With HSE06, we obtain for a sheet of ZnBi2Te4 (R-3m, No. 166) (1 layer) a CBM depth below vacuum of 4.30 eV.
As measured, AgCl (Fm-3m) has a = 5.55 Å (298 K) and a density of 5.571 g/cm³ (chlorargyrite, X-ray). With PBEsol, we obtain for NaCl-type silver chloride a length of lattice vector a of 5.449 Å, a mass per unit volume of 5.885 g cm⁻³, a mean NN distance of 2.724 Å and a shortest interatomic distance d_min of 2.724 Å.
With r²SCAN, we obtain for the NbMnP (010) surface (Pnma, No. 62) (7.1 Å film) a DOS within ~0.2 eV of EF of 0.719 states/eV per atom, an electron spin polarization in an energy window around EF of -8.09 % and a largest atomic spin magnetic moment of 3.498 Bohr magnetons.
With PBE, we obtain for CaMgF4 (I41md) an atomic volume of 13.8 Å³/atom.
With PBEsol, we obtain for Si substituting for As in wurtzite AlAs (P63mc) (1 in 24) a length of lattice vector a of 4.004 Å, a length of lattice vector c of 6.585 Å, a ⟨dNN⟩ (dopant site, 4-fold coordination) of 2.418 Å and a per-atom volume change ΔV/V0 of 0.106 %.
With PW91, we obtain for Ti7NbC4 (R3m, No. 160) a DOS within ~0.4 eV of EF of 0.568 states/eV per atom.
Calculations on GaAl2 (Immm, No. 71) with revPBE yield a theoretical band gap of 0.00 eV.
With PBE, we obtain for the (100) surface of PtNiGeSi (P21) (4.9 Å film) a mean NN distance of 2.394 Å, a z_max − z_min of the slab's atomic positions of 3.269 Å and a shortest interatomic distance d_min of 2.366 Å.
Calculations on CsRb3Na2O6 (Pmm2, No. 25) with PBEsol yield a formation energy of -1.03 eV per atom.
With LDA, we obtain for the ScGaO3 (11-20) surface (R-3, No. 148) (10.4 Å film) a CBM depth below vacuum of 4.00 eV.
Measurements on CdTe (F-43m) find an ionisation energy of 5.9 eV (photoemission threshold). With PBE+D3, we obtain for the cinnabar cadmium telluride (10-10) surface (9.1 Å film) an E_vac − E_VBM of 4.89 eV.
With PET-MAD-S 1.6 (machine-learned potential), we obtain for the Pt2Cu3 (10-11) surface (R-3m, No. 166) (6.9 Å film) a surface energy per unit area of 1.95 J m⁻².